Computed values

Q: What does HSE06 on r2SCAN geometries give for an O atom (bonded to 1 In and 2 Ga; 3.12 Å from the defect) at interstitial H (charge -1; as a hydroxyl; nearest metals In at 2.5 Å, In at 2.5 Å, In at 2.8 Å, Zn at 2.8 Å and In at 3.0 Å) in amorphous InGaZnO4 (cooled at 270 K/ps) (remark: such values missed their lab check; a learned potential made the glass; metals trap two of the electrons, and in HSE06 such forms are almost never as stable as charge +1)?
A: The C_Q (e²qQ/h) of ¹⁷O is 6.93 MHz.

Task: estimate the hybrid DFT (HSE06) result for substitutional Zn adjacent to substitutional As (Zn_Si–As_Si) in silicon (charge +1, spin 1, about C3v symmetry, nucleus: Si with 4 Si at 2.35 to 2.36 Å, 7.7 Å from the atom with the most spin, mean of 6 alike) (remark: the ground state is unsure; probably depends on the cell's size; the isotropic part lacks core polarization).
Answer: isotropic HFCC of ²⁹Si -1.22 MHz and ²⁹Si anisotropic hyperfine parameter b (with A∥ = a + 2b) -1.14 MHz

Q: What does ωB97M-V//ωB97X-D3(BJ) give for the gas-phase dissociation InMe2(iBu) → InMe2 + iBu (remark: not checked against measurements)?
A: The BDE(0 K) is 2.62 eV.

Task: estimate the r2SCAN+rVV10 result for regular Hf–O bond near the interface between amorphous In₂O₃ and amorphous HfO₂ on top of it (2.0 Å into the amorphous HfO2 from interface 1, total charge 0, reaction: Hf-O + H2 → Hf-H + H-O) (remark: one path at one site in one model; an end point may not be fully relaxed; not checked against measurements).
Answer: forward activation energy 1.38 eV

Q: What does r2SCAN-D4//ωB97X-D3(BJ) give for gaseous Fe(C2Me2)(CO)3⁺ (quartet, cation of: (2-butyne)tricarbonyliron) (remark: a ground state's spin is unsure)?
A: The doublet–quartet electronic energy gap (E_D − E_Q) is -0.16 eV.

Q: What does rev-vdW-DF2 give for the conversion of adsorbed CH₃N(C)CH₂CN(CH₃)CH₃ and adsorbed oxygen into adsorbed CH₃N(C)CH₂CN(CH₂)CH₃ and adsorbed OH on Ni(111) (remark: this method missed its lab check)?
A: The activation energy relative to the separately adsorbed reactants is 1.42 eV.

Q: What does harmonic transition-state theory on rev-vdW-DF2 give for the decomposition of surface-bound CH₃CH₂OH to surface-bound CH₃CHOH and H on Mo(110) with 5.3 coadsorbed Br atoms per nm² (A = 1.12 nm²) (remark: this method missed its lab check on clean surfaces' barriers; the layer rearranges into a higher form than its reference, and a lower one may exist; the barrier may be too high, as the path starts above the reactants' lowest state)?
A: The log10(k_f/s⁻¹) at 200 °C is 3.7, the log10(k_f/s⁻¹) at 300 °C is 5.0, the log10(k_f/s⁻¹) at 400 °C is 6.0 and the log10 of the reverse rate constant in s⁻¹ at 300 °C, per site at unit coverages is 5.9.

Task: estimate the HISS result for a vacancy of Al in α-Al2O3 (R-3c) (net spin 1 μB at charge -2 and 0 μB at charge -3).
Answer: configuration coordinate displacement ΔQ for the -2/-3 transition 1.61 amu^½ Å and max. atomic displacement, -2/-3 0.19 angstrom

Task: estimate the harmonic transition-state theory on RPBE//rev-vdW-DF2 result for SiF₃CH₃(ads) → CH₃(ads) + SiF₃(ads) on RhSi(011) with Si termination, MnP structure type, axes b < a < c (remark: the reactant is unbound in this method, so this means little).
Answer: log10(k_f/s⁻¹) at 200 °C -7.9, log10(k_f/s⁻¹) at 300 °C -4.5 and log10(k_f/s⁻¹) at 400 °C -2.1

Q: What does CCSD(T)//ωB97X-D3(BJ) give for the gas-phase reaction between HfCl₄ and SiCl₃ yielding HfCl₃ and SiCl₄ by abstraction (remark: the same calculation in ωB97M-V missed its lab check on transition metals' reaction enthalpies; strong spin-orbit coupling is left out)?
A: The 298 K reaction enthalpy is 43.6 kJ/mol.

Q: What does ωB97X-D3(BJ) give for the reactant complex of the gas-phase insertion TaBr5 + SiCl2 → Ta(SiBrCl2)Br4 (singlet)?
A: The entropy change from the isolated reactants at 298 K and 1 bar is -168.6 J/(mol K) and the Σq_Hirshfeld (atoms of reactant 1) is -0.20 e.

Task: estimate the r2SCAN on r2SCAN+rVV10 geometries result for a surface Ru atom (bonded to H, O and 9 Ru, and to N of the adsorbate; 0.9 Å below the adsorbate-free surface's top heavy atom) beside the adsorbed product of the step NH3 → NH2* + H* (NH3 dissociates at a bond to H) on Ru(0001) with one hcp-bound O atom per four top-layer Ru atoms (2×2 periodicity) (adsorbed at a surface density of 0.99 × 10¹⁴ per cm²) (remark: the product may have lower forms).
Answer: Bader effective charge of ruthenium in the ground state 0.43 e and final-state Bader charge of Ru, including the core-hole charge 0.10 e

Q: What does ωB97X-D3(BJ) give for gaseous Hf(OMe)4(NCMe)⁻ (doublet, anion of: (acetonitrile)tetramethoxohafnium)?
A: The maximum O–Hf–O valence angle is 167 °.

Q: What does hybrid DFT (HSE06) give for a dangling bond of N3≡Ga• type near the Al₀.₂₅Ga₀.₇₅N(0001)/Al₂O₃ interface (0.9 Å into the Al0.25Ga0.75N from interface 1, the Ga face, (0001), of Al0.25Ga0.75N against Al2O3, total charge 0, reaction: Ga• + HF → Ga-F + H) (remark: one path at one site in one model; the released atom ends up bonded, not free; the reactants have a lower arrangement; not checked against measurements)?
A: The forward activation energy is 0.87 eV and the ΔE_rxn is 0.28 eV.

Q: What does optB88-vdW//rev-vdW-DF2 give for CH₃CH(CH₃)NCHCHNC(CH₂)CH₃ adsorbed on the Al/Co-terminated CoAl(110) surface (remark: the same calculation in rev-vdW-DF2 missed its lab check)?
A: The adsorption energy ΔE_ads (exothermic negative) is -3.77 eV and the energy of formation from CH₄(g), NH₃(g) and H₂(g) is 5.71 eV.

Task: estimate the DFT-PBEsol result for the Σ11 (77-1)/(-5-57)[1-10] asymmetric tilt grain boundary in rock-salt TiN (remark: not checked against measurements).
Answer: separation energy 3.94 J/m²

Task: estimate the optB88-vdW//rev-vdW-DF2 result for N(CH₃)₂ adsorbed on Si-terminated tetragonal WSi₂(112) (A = 1.24 nm²) (remark: not checked against measurements).
Answer: integral formation energy per adsorbate at 0.8 nm⁻² coverage, vs. CH₄(g), NH₃(g) and H₂(g) 0.48 eV, integral formation energy per adsorbate at 1.6 nm⁻² coverage, vs. CH₄(g), NH₃(g) and H₂(g) 0.45 eV, integral formation energy per adsorbate at 2.4 nm⁻² coverage, vs. CH₄(g), NH₃(g) and H₂(g) 0.49 eV, integral formation energy per adsorbate at 3.2 nm⁻² coverage, vs. CH₄(g), NH₃(g) and H₂(g) 0.51 eV, integral formation energy per adsorbate at 4.0 nm⁻² coverage, vs. CH₄(g), NH₃(g) and H₂(g) 0.56 eV and integral formation energy per adsorbate at 4.8 nm⁻² coverage, vs. CH₄(g), NH₃(g) and H₂(g) 0.65 eV

Task: estimate the RPBE ΔSCF on r2SCAN+rVV10 geometries result for a C atom (bonded to 3 F and C) of intact adsorbed CF3COOH on pristine Cu(111) (adsorbed at a surface density of 1.14 × 10¹⁴ per cm²) (remark: not checked against measurements; a charge-transfer final state, so the main line may lie higher).
Answer: vacuum-referenced C 1s binding-energy shift (work function of the adsorbate-free surface added) vs. gas-phase CF₃COOH (C bonded to 3 F and C) -1.97 eV

Q: What does r2SCAN with semicore states give for an O atom (bonded to 3 In and 1 Ga at 1.94 to 2.51 Å) in amorphous InGaO_x (In/Ga = 2/1) (sample 1, generated by quenching, no defect introduced) (remark: such values missed their lab check; a learned potential made the glass)?
A: The C_Q (e²qQ/h) of ¹⁷O is -2.73 MHz.

Task: estimate the LAK on r2SCAN geometries result for an O atom (of a hydroxyl; neighbours In at 2.08 Å (which has 6 O), In at 2.18 Å (5 O), Zn at 2.27 Å (5 O); H at 1.010 Å; 1.01 Å from the defect) at interstitial H (charge +1; as a hydroxyl; nearest metals Zn at 2.5 Å, Zn at 2.5 Å, In at 2.5 Å, Ga at 2.8 Å and Ga at 2.8 Å) in a-In–Ga–Zn–O with cation ratio In:Ga:Zn = 4:2:3 (remark: such values missed their lab check; a learned potential made the glass).
Answer: C_Q (e²qQ/h) of ¹⁷O 4.52 MHz and electric field gradient asymmetry parameter 0.72

Q: What does rev-vdW-DF2 give for an ordered monolayer of the thiol C6H6S (R-SH → RS* + H*, R = phenyl, H* on a surface anion) on pristine m-ZrO₂(-111) (areal density 4.51 nm⁻², 2-molecule supercell) (remark: this kind of calculation missed its lab check; protons moved, so the layer isn't quite the equation's product)?
A: The z_max(molecules) − z_max(uncoated surface), excluding H atoms is 5.1 angstrom.

Q: What does DFT (r2SCAN) give for a native O interstitial adjacent to a Hf substitutional on Si (Oᵢ–Hf_Si) in quartz (silicon dioxide) (P3₂21, No. 154) (charge -2, C1 symmetry, atom: the defect's O, with 1 Si and 1 Hf as neighbours)?
A: The largest wavenumber from the one-atom partial Hessian (rest of the lattice frozen) is 789 cm^-1, the Einstein-oscillator wavenumber ν̃_E for one atom vibrating along its second-stiffest axis in an otherwise rigid lattice is 457 cm^-1 and the lowest principal Einstein frequency of the atom with the rest of the lattice held fixed is 272 cm^-1.

Q: What does DFT (r2SCAN) give for Co segregated at the Σ9 (114)[1-10] symmetric tilt grain boundary in fcc Rh (solute coverage of one atom per 1.23 nm²) (remark: only its sign was checked against measurements; the host has moments that may be an artifact; the fracture surfaces are metastable)?
A: The solute-induced change in the work of separation per solute atom in the Rice-Wang model, lowest-energy site on either fracture surface (negative = embrittling) is -0.20 eV and the ΔW_sep (solute at its lowest-energy fracture-surface site) is -0.03 J/m².

Task: estimate the scalar-relativistic r2SCAN result for a free pair of neutral indium and lanthanum atoms (lowest-energy state found, separate α and β spatial orbitals).
Answer: net unpaired electron count at an internuclear distance of 0.35 Å 0.00, net unpaired electron count at an internuclear distance of 0.4 Å 0.00, net unpaired electron count at an internuclear distance of 0.45 Å 0.00, net unpaired electron count at an internuclear distance of 0.5 Å 0.00, net unpaired electron count at an internuclear distance of 0.7 Å 2 and net unpaired electron count at an internuclear distance of 0.8 Å 4